Computed values

When Cu1 Ir1 (P4/mmm) is calculated with PET-OMat-S (machine-learned potential), the volume per atom is 13 Å³/atom.